Calculated properties

DD-PBE0 run on N2 molecule at an interstitial site in amorphous InGaZnO with an In:Ga:Zn ratio of 3:1:1, at the edge of a void, where it stays intact as N2 at net charge 0, one N attached to In at 2.62 Å and the other with no metal neighbor, electron chemical potential at the CBM, N2 gas reservoir (remark: a learned potential made the glass; not checked against measurements; without dispersion; one site in one model) finished: formation energy in charge state 0 = 1.43 eV
RPBE//rev-vdW-DF2 run on Ti(HCl)(NH2)Cl adsorbed on N/Ti-terminated TiN(100) (remark: the same calculation in rev-vdW-DF2 missed its lab check) finished: ΔE_form (ref. Ti(s), HCl(g), NH3(g), H2(g)) = -1.86 eV
HSE06 run on amorphous mixed oxide of indium, gallium and zinc in the atomic proportions 2:1:2, O vacancy (charge +1; the missing O was bonded to 1 In, 1 Ga and 1 Zn; nearest metals Zn at 1.8 Å, In at 1.9 Å, Ga at 2.4 Å, Zn at 3.0 Å and In at 3.3 Å) (remark: not checked against measurements; a learned potential made the glass) finished: energy of charge state q minus the mean energy of states q−1 and q+1 (q is never stable when positive) = 0.95 eV
HSE06 on r²SCAN geometries run on amorphous InGaZnO4 cooled from the melt at 270 K/ps, O atom (neighbours Zn at 2.01 Å (which has 3 O), Ga at 2.02 Å (4 O), Zn at 2.08 Å (4 O), In at 2.19 Å (5 O); 2.51 Å from the defect) at an O vacancy holding one H (charge +1; as H on metal; the missing O was bonded to 1 In, 1 Ga and 1 Zn; nearest metals Ga at 1.8 Å, Zn at 1.9 Å, In at 2.2 Å, Zn at 3.2 Å and Ga at 3.2 Å) (remark: such values missed their lab check; a learned potential made the glass) finished: ¹⁷O quadrupole coupling C_Q (eQV_zz/h) = 6.07 MHz, asymmetry parameter of the nuclear quadrupole interaction = 0.24
detailed balance with unit sticking on rev-vdW-DF2 run on C2H4/Ru(10-15) adsorption system (remark: this method missed its lab check on binding energies) finished: log10(k_d/s⁻¹) for desorption at 200 °C = -2.2, log10(k_d/s⁻¹) for desorption at 300 °C = 1.0, log10(k_d/s⁻¹) for desorption at 400 °C = 3.3
r2SCAN run on symmetric Ru(0001)/a-HfO2/Ru(0001) capacitor structure, interface (2) (remark: one small model of the interface) finished: Ru–Hf bond density at the electrode/oxide interface = 5.3 per nm², mean Ru–Hf bond distance between electrode and oxide = 2.95 angstrom, Ru–O bond density at the electrode/oxide interface = 7.4 per nm², mean Ru–O bond distance between electrode and oxide = 2.18 angstrom
ωB97M-V//ωB97X-D3(BJ) run on gas-phase ion-pair formation e⁻ + Ge(allyl)Me3 → Ge(allyl)Me2⁺ + CH3⁻ + e⁻ (remark: not checked against measurements) finished: minimum energy thermochemically required for the reaction at 0 K = 9.37 eV
r²SCAN on r²SCAN+rVV10 geometries run on am-Al2O3 with a surface OH concentration of 7.2 per nm², surface O atom (bonded to 3 Al; accepting an H bond from O; 2.9 Å below the adsorbate-free surface's top heavy atom) beside intact adsorbed SiF2, adsorption density 0.90 nm⁻² (remark: one small patch, and a learned potential made the glass; the surface is metastable, as it has a lower form; a bond of the surface opens) finished: O Bader charge (ground state) = -1.63 e, q_Bader(O) with the core hole (hole charge included) = -0.94 e
transition-state theory on PBE0-D3(BJ) run on gas-phase reaction Se(OMe)2 + H2O → Se(OH)(OMe) + MeOH (remark: not checked against measurements; the barrier from the reactants' complex may be much higher) finished: log10 of the reaction frequency per molecule (s⁻¹) in 100 Pa of co-reactant at 200 °C = -9.8, log10 of the reaction frequency per molecule (s⁻¹) in 100 Pa of co-reactant at 300 °C = -7.6, log10 of the reaction frequency per molecule (s⁻¹) in 100 Pa of co-reactant at 400 °C = -6.1
r2SCAN run on Pca2_1 ZrO2:Si with 6.25% Si on the cation sublattice and 3.12% uncompensated O vacancies on the O sublattice, zero external stress, random alloy modelled by one Zr30Si2O62 SQS (remark: not checked against measurements) finished: unit-cell dimension a = 5.283 angstrom, b lattice parameter = 5.051 angstrom, c-axis length = 5.062 angstrom
LAK with a full core hole on r²SCAN geometries run on amorphous In-Ga oxide (In:Ga = 3:1), O atom (neighbours In at 2.04 Å (which has 6 O), In at 2.07 Å (6 O), In at 2.12 Å (6 O)), defect-free, quenched sample 3, 1 eV broadening, energy scale calibrated to ZnO's measured peak (remark: such values missed their lab check; a learned potential made the glass) finished: onset energy of the oxygen K-edge NEXAFS spectrum at the 0.25 Mb level = 531.28 eV, O K-edge XAS centroid (528–548 eV) = 538.46 eV, photon energy of the 1st of 2 absorption maxima at the oxygen K edge = 533.6 eV, absorption peak position E_peak at the O K edge (peak 2 of 2) = 539.9 eV
HSE06 on r²SCAN geometries run on amorphous GaZnO_x (Ga/Zn = 1/2), O atom (bonded to 1 Ga and 2 Zn; 3.09 Å from the defect) at an O vacancy (charge 0; the missing O was bonded to 1 Ga and 2 Zn; nearest metals Zn at 1.4 Å, Ga at 1.5 Å, Zn at 2.2 Å, Ga at 3.2 Å and Ga at 3.5 Å) (remark: such values missed their lab check; a learned potential made the glass) finished: ¹⁷O quadrupole coupling C_Q (eQV_zz/h) = -3.16 MHz
PBE0-D3(BJ) run on gaseous Co(acac)(cod), acac: acetylacetonato, cod: 1,5-cyclooctadiene (remark: a ground state's spin is unsure) finished: shortest Co-O bond length (center to ligand) = 1.951 angstrom, max. Co-O bond length (central atom to ligand) = 1.996 angstrom, shortest Co-C bond length (center to ligand) = 2.037 angstrom, max. Co-C bond length (central atom to ligand) = 2.216 angstrom, IAO atomic charge at the Co centre = 1.05 e, Bader charge of the central Co atom = 0.95 e
transition-state theory on r²SCAN+rVV10 run on (-111)-oriented β-ZrF4 surface, ligand transfer F* + Hacac → acac* + HF, which hands acac to a top Zr atom (originally bonded to 6 F), 1.80 nm^2 surface supercell (remark: this method missed its lab check on barriers; a higher saddle may lie on the way; the barrier may be largely the molecule's release from another site; the products lie above the transition state) finished: log10 of the surface reaction rate constant in s⁻¹ at 150 °C, from the adsorbed state = 1.8, log10 of the surface reaction rate constant in s⁻¹ at 250 °C, from the adsorbed state = 3.7, log10 of the surface reaction rate constant in s⁻¹ at 350 °C, from the adsorbed state = 5.1
ωB97M-V//ωB97X-D3(BJ) run on the gas-phase dissociation SiCl2(thf)⁺ → SiCl(thf)⁺ + Cl, thf: tetrahydrofuran (remark: not checked against measurements) finished: energy of dissociation at 0 K = 2.50 eV
HSE06 run on 3C-CSi, (B_C–N_C) defect complex, charge-state-specific ground-state geometry (remark: not checked against measurements) finished: relaxation volume (charge state +1, electron reservoir at the VBM) = 1.9 Å³, relaxation volume for q = +1, E_F at the CBM = 1.5 Å³, min. slope of formation energy vs. (001) biaxial tensile strain across orientational variants of the defect, q = +1, E_F = VBM = -62 meV/%, maximum dE_f/dε over defect orientations for biaxial tensile strain in the (001) plane, q = +1, E_F at the VBM = 15 meV/%, strain derivative of the defect formation energy for uniaxial stress along [110] (tensile strain positive), charge state +1, E_F at the VBM, minimum over defect orientations = -34 meV/%, upper limit over orientations of the formation energy vs. tensile strain slope, uniaxial stress along [110], charge +1, Fermi energy at the valence band edge = 50 meV/%
PBE0-D3(BJ) run on gas-phase reaction CH3NCH2 → CH2NCH2 + H (remark: not checked against measurements) finished: ΔH_298K of reaction = 349.1 kJ/mol, ΔS_rxn (298 K, 1 bar) = 111 J/(mol K)
rev-vdW-DF2 run on solid In3(C2H6Sb)3(Me)6 (C2H6Sb has SMILES [CH3][Sb-][CH3]), molecular crystal, space group P21/c, 4 formula units per primitive cell (remark: this method missed its lab check on differences between like compounds; melting and decomposition are ignored; this method overstates metal-organics' vapor pressures, on average over tenfold; a very soft mode may overstate the entropy and pressure; this functional's sublimation energies depend on the pseudopotentials) finished: vapour pressure at 25 °C expressed as log₁₀(p/Pa) = -3.0, vapour pressure at 50 °C expressed as log₁₀(p/Pa) = -1.0, vapour pressure at 100 °C expressed as log₁₀(p/Pa) = 2.2, vapour pressure at 150 °C expressed as log₁₀(p/Pa) = 4.7, sublimation temperature T_sub at a vapour pressure of 1 mmHg = 371 K
ωB97M-V/SMD//B3LYP-D4 run on cleavage of the Si–Si bond in the Si cluster model SiH2(OH)-Si(SiH3)3 by aqueous F⁻, 3 additional explicit water molecules, 1 M etchant, associative mechanism (remark: this method missed its lab check) finished: E_el(reactant complex) − E_el(separated reactants) = -48.8 kJ/mol, electronic energy of TS1 (Si–F bond formation) relative to the isolated reactants = -40.2 kJ/mol, electronic energy of adduct IM1 with respect to the separated reactants = -52.5 kJ/mol, ΔE‡_elec (separated reactants → TS2, Si–Si bond rupture) = -4.0 kJ/mol, electronic energy of the second intermediate (bond cleaved, new group on the central atom) relative to the separated reactants = -69.4 kJ/mol, TS3 electronic energy (H transfer, vs. free reactants) = -35.9 kJ/mol
ωB97M-V without VV10//ωB97X-D3(BJ) run on gaseous IrCl(CO)3, name: tricarbonylchloroiridium finished: net dipole moment = 2.68 D
harmonic transition-state theory on r²SCAN+rVV10//rev-vdW-DF2 run on SiHCl3* → SiCl3* + H* on F-precovered, Si-terminated tetragonal MoSi2(112) (16.9 F/nm²), cell cross-section 1.24 nm^2 (remark: the same calculation in rev-vdW-DF2 missed its lab check on clean surfaces' barriers; the surface itself rearranges; the layer rearranges into a higher form than its reference, and a lower one may exist; may include a further rebuilding of the surface; further bonds break past the saddle) finished: log10(k_f/s⁻¹) at 200 °C = -27.0, log10(k_f/s⁻¹) at 300 °C = -20.1, log10(k_f/s⁻¹) at 400 °C = -15.3, base-10 logarithm of the per-site reverse rate constant in s⁻¹ at 300 °C and unit coverages = -9.7, base-10 logarithm of the reaction probability per incident gas molecule at 300 °C, if not blocked by the layer = -32.8
r²SCAN+rVV10 run on AbbA CaB-stacked parallel HfS2-on-GaS heterobilayer, registry given bottom first, anions in caps, strained to a shared lattice constant a (remark: not checked against measurements) finished: calculated VBM–CBM gap = 1.17 eV
transition-state theory on RPBE//r²SCAN+rVV10 run on unpassivated GaAs(110) surface, etch step Cl2(g) → Cl (on 1 As) + Cl (on 1 Ga) (Cl2 breaking its Cl-Cl bond), 1.35 nm^2 surface supercell (remark: not checked against measurements; a barrierless path may exist) finished: log10(k [s⁻¹]) from the initial minimum at 25 °C = 10.2, log10(k [s⁻¹]) from the initial minimum at 250 °C = 11.2
PBEsol run on 2-atom tin cluster on the (111) surface of copper, lowest-energy geometry found, no chemical reaction with the support (remark: the same calculation in r2SCAN+rVV10 missed its lab check; the program warned about an electronic state) finished: average energy per atom needed to remove all atoms of the cluster from the surface to vacuum as free atoms = 3.89 eV